Computed values

| compound | system | functional | remark | result |
|---|---|---|---|---|
| a-In-Ga-O (cation ratio In:Ga = 3:1) | O atom (bonded to 4 In; 3.47 Å from the defect) at an O vacancy holding one H (charge -1; as H on metal; the missing O was bonded to 3 In and 1 Ga; nearest metals In at 2.1 Å, In at 2.2 Å, Ga at 2.5 Å, In at 2.7 Å and In at 3.6 Å) | LAK on r2SCAN geometries | such values missed their lab check; a learned potential made the glass; it may ionize in a larger cell; metals trap two of the electrons, and in HSE06 such forms are almost never as stable as charge +1 | NQCC C_Q for ¹⁷O -0.80 MHz |
| amorphous 1:3:2 indium-gallium-zinc oxide | O atom (bonded to 2 Ga and 1 Zn; 3.48 Å from the defect) at an O vacancy holding one H (charge +1; as H on metal; the missing O was bonded to 2 Ga and 2 Zn; nearest metals Zn at 1.7 Å, Ga at 1.9 Å, Ga at 2.3 Å, Zn at 2.4 Å and Ga at 3.4 Å) | HSE06 on r2SCAN geometries | such values missed their lab check; a learned potential made the glass | NQCC C_Q for ¹⁷O 3.41 MHz |
| amorphous 3:2:1 indium-gallium-zinc oxide | O atom (bonded to 1 In and 2 Ga; 2.75 Å from the defect) at interstitial H (charge -1; as H on metal; nearest metals In at 1.8 Å, Ga at 2.0 Å, Zn at 2.0 Å, Ga at 2.8 Å and Ga at 3.1 Å) | HSE06 on r2SCAN geometries | such values missed their lab check; a learned potential made the glass; usually not the lowest form at this charge | NQCC C_Q for ¹⁷O 6.48 MHz |
| a-Ga-Zn-O (cation ratio Ga:Zn = 5:1) | O atom (bonded to 3 Ga; 3.57 Å from the defect) at interstitial H (charge -1; as a hydroxyl; nearest metals Ga at 2.5 Å, Zn at 2.5 Å, Ga at 2.6 Å, Ga at 2.7 Å and Ga at 2.9 Å) | HSE06 on r2SCAN geometries | such values missed their lab check; a learned potential made the glass; metals trap two of the electrons | NQCC C_Q for ¹⁷O 6.32 MHz |
| a-Ga-Zn-O (cation ratio Ga:Zn = 1:5) | O atom (bonded to 2 Ga and 2 Zn; to 2 Ga and 1 Zn without the defect; 2.33 Å from the defect) at an O vacancy holding one H (charge +1; as H on metal; the missing O was bonded to 1 Ga and 3 Zn; nearest metals Ga at 1.8 Å, Zn at 2.0 Å, Zn at 2.5 Å, Zn at 2.7 Å and Ga at 3.2 Å) | LAK on r2SCAN geometries | such values missed their lab check; a learned potential made the glass | NQCC C_Q for ¹⁷O -3.56 MHz |
| a-Ga-Zn-O (cation ratio Ga:Zn = 1:1) | O atom (bonded to 1 Ga and 2 Zn; 3.45 Å from the defect) at an O vacancy (charge +2; the missing O was bonded to 2 Ga and 1 Zn; nearest metals Zn at 2.0 Å, Ga at 2.2 Å, Ga at 2.9 Å, Zn at 3.3 Å and Ga at 3.5 Å) | HSE06 on r2SCAN geometries | such values missed their lab check; a learned potential made the glass | NQCC C_Q for ¹⁷O 4.33 MHz |
| amorphous 5:1:3 indium-gallium-zinc oxide | O atom (bonded to 2 In and 2 Zn at 1.93 to 2.26 Å), defect-free, quenched sample 5 | LAK on r2SCAN geometries | such values missed their lab check; a learned potential made the glass | NQCC C_Q for ¹⁷O 2.34 MHz |
| amorphous 4:2:3 indium-gallium-zinc oxide | O atom (bonded to 2 Ga and 1 Zn; 2.80 Å from the defect) at interstitial H (charge -1; as H on metal; nearest metals Zn at 1.6 Å, In at 2.0 Å, Zn at 2.7 Å, Zn at 2.8 Å and Zn at 3.1 Å) | HSE06 on r2SCAN geometries | such values missed their lab check; a learned potential made the glass; usually not the lowest form at this charge; includes a lasting rearrangement of the glass | NQCC C_Q for ¹⁷O 5.52 MHz |
| a-In-Zn-O (cation ratio In:Zn = 1:1) | O atom (bonded to 1 In and 2 Zn; 2.72 Å from the defect) at interstitial H (charge -1; as H on metal; nearest metals Zn at 1.6 Å, Zn at 1.7 Å, In at 3.3 Å, Zn at 3.5 Å and In at 3.6 Å) | LAK on r2SCAN geometries | such values missed their lab check; a learned potential made the glass; usually not the lowest form at this charge; the sign means little, as η is near 1 | NQCC C_Q for ¹⁷O 4.62 MHz |
| amorphous 3:1:2 indium-gallium-zinc oxide | O atom (bonded to 1 In, 1 Ga and 1 Zn; to 1 In, 1 Ga and 2 Zn without the defect; 4.00 Å from the defect) at interstitial H (charge -1; as a hydroxyl; nearest metals Ga at 2.3 Å, Zn at 2.5 Å, In at 2.6 Å, In at 2.8 Å and Zn at 2.8 Å) | r²SCAN | such values missed their lab check; a learned potential made the glass; it may ionize in a larger cell; metals trap two of the electrons, and in HSE06 such forms are almost never as stable as charge +1 | NQCC C_Q for ¹⁷O 4.76 MHz; electric field gradient asymmetry parameter 0.34 |
| a-In-Ga-O (cation ratio In:Ga = 1:2) | O atom (bonded to 1 In and 2 Ga at 1.83 to 2.16 Å), defect-free, quenched sample 5 | r2SCAN with semicore states | such values missed their lab check; a learned potential made the glass | NQCC C_Q for ¹⁷O 4.78 MHz |
| a-Ga-Zn-O (cation ratio Ga:Zn = 1:2) | O atom (bonded to 1 Ga and 3 Zn; 3.04 Å from the defect) at an O vacancy holding two H (charge 0; as two H on metals; the missing O was bonded to 2 Ga and 1 Zn; nearest metals Zn at 1.7 Å, Ga at 2.3 Å, Ga at 2.3 Å, Zn at 3.4 Å and Ga at 3.4 Å) | LAK on r2SCAN geometries | such values missed their lab check; a learned potential made the glass | NQCC C_Q for ¹⁷O -2.83 MHz |
| a-In-Ga-O (cation ratio In:Ga = 1:1) | O atom (bonded to 2 In and 2 Ga; 2.91 Å from the defect) at interstitial H (charge +1; as a hydroxyl; nearest metals Ga at 2.5 Å, In at 2.6 Å, In at 2.9 Å, Ga at 3.1 Å and Ga at 3.2 Å) | r²SCAN | such values missed their lab check; a learned potential made the glass; the sign means little, as η is near 1 | NQCC C_Q for ¹⁷O -2.36 MHz; electric field gradient asymmetry parameter 0.96 |
| amorphous InGaZnO4 cooled from the melt at 3 K/ps | O atom (bonded to 1 In, 1 Ga and 2 Zn; 3.80 Å from the defect) at an O vacancy (charge +2; the missing O was bonded to 3 Ga; nearest metals Ga at 1.6 Å, Ga at 2.1 Å, Ga at 2.7 Å, Ga at 2.7 Å and In at 3.2 Å) | r²SCAN | such values missed their lab check; a learned potential made the glass; includes a lasting rearrangement of the glass | NQCC C_Q for ¹⁷O -3.09 MHz; electric field gradient asymmetry parameter 0.88 |
| amorphous 2:3:1 indium-gallium-zinc oxide | O atom (bonded to 4 Ga at 1.87 to 2.14 Å), defect-free, quenched sample 3 | LAK on r2SCAN geometries | such values missed their lab check; a learned potential made the glass | NQCC C_Q for ¹⁷O 2.61 MHz |
| a-Ga-Zn-O (cation ratio Ga:Zn = 2:1) | O atom (bonded to 3 Ga; 2.85 Å from the defect) at an O vacancy (charge 0; the missing O was bonded to 2 Ga and 1 Zn; nearest metals Ga at 1.4 Å, Ga at 1.7 Å, Zn at 2.3 Å, Ga at 3.1 Å and Ga at 3.1 Å) | LAK on r2SCAN geometries | such values missed their lab check; a learned potential made the glass | NQCC C_Q for ¹⁷O 5.76 MHz |
| amorphous 4:1:1 indium-gallium-zinc oxide | O atom (bonded to 3 In and 1 Zn at 1.93 to 2.48 Å), defect-free, quenched sample 7 | LAK on r2SCAN geometries | such values missed their lab check; a learned potential made the glass | NQCC C_Q for ¹⁷O 3.13 MHz |
| amorphous In-Ga-Zn oxide (In:Ga:Zn = 1:1:4) | O atom (bonded to 1 In and 3 Zn; 3.39 Å from the defect) at an O vacancy with one H 3.4 Å away (charge -1; as H on metal; the missing O was bonded to 1 Ga and 2 Zn; the metals nearest to the vacant site are Zn at 1.6 Å, Zn at 1.7 Å, Zn at 2.1 Å, Zn at 2.2 Å and Zn at 3.3 Å) | LAK on r2SCAN geometries | such values missed their lab check; a learned potential made the glass; it may ionize in a larger cell; metals trap two of the electrons, and in HSE06 such forms are almost never as stable as charge +1; includes a lasting rearrangement of the glass | NQCC C_Q for ¹⁷O -3.03 MHz |
| amorphous 2:1:2 indium-gallium-zinc oxide | O atom (bonded to 2 In, 1 Ga and 1 Zn; to 3 In and 1 Ga without the defect; 3.30 Å from the defect) at an O vacancy with one H 3.2 Å away (charge -1; as H on metal; the missing O was bonded to 1 In, 1 Ga and 2 Zn; the metals nearest to the vacant site are Ga at 1.5 Å, In at 1.9 Å, Zn at 2.2 Å, In at 3.0 Å and In at 3.6 Å) | r²SCAN | such values missed their lab check; a learned potential made the glass; metals trap two of the electrons, and in HSE06 such forms are almost never as stable as charge +1 | NQCC C_Q for ¹⁷O 3.80 MHz; electric field gradient asymmetry parameter 0.44 |
| amorphous 2:1:1 indium-gallium-zinc oxide | O atom (bonded to 3 In and 1 Ga; 3.38 Å from the defect) at an O vacancy holding one H (charge -1; as H on metal; the missing O was bonded to 3 In and 1 Zn; nearest metals Zn at 1.7 Å, In at 1.9 Å, In at 2.0 Å, In at 2.4 Å and Ga at 3.7 Å) | LAK on r2SCAN geometries | such values missed their lab check; a learned potential made the glass; it may ionize in a larger cell; metals trap two of the electrons, and in HSE06 such forms are almost never as stable as charge +1 | NQCC C_Q for ¹⁷O -1.96 MHz |
| amorphous 1:3:6 indium-gallium-zinc oxide | O atom (bonded to 1 Ga and 2 Zn at 1.83 to 1.97 Å) (the higher in coupling of 2 such), defect-free, quenched sample 8 | r2SCAN with semicore states | such values missed their lab check; a learned potential made the glass | NQCC C_Q for ¹⁷O 4.24 MHz |
| a-In-Zn-O (cation ratio In:Zn = 1:2) | O atom (bonded to 1 In and 3 Zn; 3.58 Å from the defect) at an O vacancy holding one H (charge +1; as H on metal; the missing O was bonded to 1 In and 3 Zn; nearest metals Zn at 1.9 Å, Zn at 2.0 Å, In at 2.3 Å, Zn at 2.6 Å and Zn at 3.4 Å) | HSE06 on r2SCAN geometries | such values missed their lab check; a learned potential made the glass | NQCC C_Q for ¹⁷O -2.80 MHz |
| amorphous 1:4:1 indium-gallium-zinc oxide | O atom (bonded to 2 Ga and 1 Zn; 2.93 Å from the defect) at interstitial H (charge -1; as H on metal; nearest metals In at 1.7 Å, Ga at 2.6 Å, In at 2.7 Å, Ga at 2.8 Å and Zn at 2.8 Å) | LAK on r2SCAN geometries | such values missed their lab check; a learned potential made the glass; usually not the lowest form at this charge | NQCC C_Q for ¹⁷O 5.66 MHz |
| a-In-Ga-O (cation ratio In:Ga = 1:5) | O atom (bonded to 1 In and 2 Ga; 2.68 Å from the defect) at an O vacancy (charge +2; the missing O was bonded to 3 Ga; nearest metals Ga at 2.1 Å, Ga at 2.3 Å, Ga at 2.7 Å, Ga at 2.7 Å and Ga at 3.8 Å) | r²SCAN | such values missed their lab check; a learned potential made the glass | NQCC C_Q for ¹⁷O 4.57 MHz; electric field gradient asymmetry parameter 0.46 |
| a-In-Zn-O (cation ratio In:Zn = 2:1) | O atom (bonded to 4 In; 3.99 Å from the defect) at an O vacancy (charge +2; the missing O was bonded to 3 In and 1 Zn; nearest metals In at 2.3 Å, In at 2.5 Å, In at 2.6 Å, In at 2.8 Å and Zn at 2.9 Å) | HSE06 on r2SCAN geometries | such values missed their lab check; a learned potential made the glass; includes a lasting rearrangement of the glass | NQCC C_Q for ¹⁷O -3.31 MHz |
| amorphous 2:1:3 indium-gallium-zinc oxide | O atom (bonded to 3 In and 1 Zn; 3.37 Å from the defect) at interstitial H (charge -1; as H on metal; nearest metals Zn at 1.7 Å, Ga at 1.8 Å, In at 2.6 Å, Ga at 3.0 Å and Zn at 3.0 Å) | r²SCAN | such values missed their lab check; a learned potential made the glass; usually not the lowest form at this charge; the sign means little, as η is near 1 | NQCC C_Q for ¹⁷O -2.09 MHz; electric field gradient asymmetry parameter 0.96 |
| amorphous In-Ga-Zn oxide (In:Ga:Zn = 1:2:1) | O atom (bonded to 1 In, 2 Ga and 1 Zn at 1.88 to 2.26 Å), defect-free, quenched sample 7 | r2SCAN with semicore states | such values missed their lab check; a learned potential made the glass | NQCC C_Q for ¹⁷O 3.25 MHz |
| amorphous 10:1:1 indium-gallium-zinc oxide | O atom (bonded to 3 In and 1 Zn; 3.56 Å from the defect) at an O vacancy with one H 2.6 Å away (charge -1; as H on metal; the missing O was bonded to 3 In; the metals nearest to the vacant site are In at 1.9 Å, In at 2.2 Å, In at 2.3 Å, In at 2.9 Å and Zn at 3.2 Å) | HSE06 on r2SCAN geometries | such values missed their lab check; a learned potential made the glass; it may ionize in a larger cell; metals trap two of the electrons, and in HSE06 such forms are almost never as stable as charge +1 | NQCC C_Q for ¹⁷O 3.63 MHz |
| amorphous 1:1:2 indium-gallium-zinc oxide | O atom (bonded to 2 Ga and 1 Zn at 1.86 to 1.99 Å), defect-free, quenched sample 8 | r2SCAN with semicore states | such values missed their lab check; a learned potential made the glass | NQCC C_Q for ¹⁷O 5.18 MHz |
| a-In-Zn-O (cation ratio In:Zn = 5:1) | O atom (bonded to 4 In; 3.87 Å from the defect) at interstitial H (charge +1; as a hydroxyl; nearest metals Zn at 2.3 Å, In at 2.4 Å, In at 2.4 Å, In at 2.6 Å and In at 3.7 Å) | LAK on r2SCAN geometries | such values missed their lab check; a learned potential made the glass | NQCC C_Q for ¹⁷O -2.15 MHz |
| amorphous In-Ga-Zn oxide (In:Ga:Zn = 3:1:1) | O atom (bonded to 4 In; 3.94 Å from the defect) at interstitial H (charge -1; as H on metal; nearest metals Zn at 1.6 Å, In at 1.9 Å, In at 2.3 Å, Zn at 3.0 Å and Zn at 3.5 Å) | HSE06 on r2SCAN geometries | such values missed their lab check; a learned potential made the glass; usually not the lowest form at this charge | NQCC C_Q for ¹⁷O -1.57 MHz |
| a-In-Ga-O (cation ratio In:Ga = 2:1) | O atom (bonded to 1 In and 2 Ga; 3.41 Å from the defect) at interstitial H (charge +1; as a hydroxyl; nearest metals Ga at 2.4 Å, In at 2.6 Å, Ga at 2.8 Å, Ga at 2.9 Å and In at 3.0 Å) | r²SCAN | such values missed their lab check; a learned potential made the glass | NQCC C_Q for ¹⁷O 5.07 MHz; electric field gradient asymmetry parameter 0.54 |